First-principles data

1. Mg₂PtPd in Cmmm: r²SCAN lattice constant a 6.046 Å, lattice constant b 6.832 Å, lattice constant c 3.008 Å